According to r2SCAN+rVV10, the reaction Al-O + CH3OH → Al-OCH3 + H-O of one molecule with one Al-O bond in LaAlO3 glass (at one 1.81 Å bond picked as typical, with the attacked Al bonded to 4 O, and the leaving O to 2 Al and 2 La at angles of 94°, 97° and 158° to the bond, in the product) (remark: a learned potential made the glass; other bonds change too; the attacked bond doesn't fully break) has an Al···O separation of the attacked centre and the leaving atom of 1.82 Å, a distance of the molecule's oxygen atom from the attacked aluminum atom of 1.88 Å, a d(O_molecule–H_transferred) of 2.55 Å and an O···H distance (leaving atom to transferred atom) of 0.98 Å.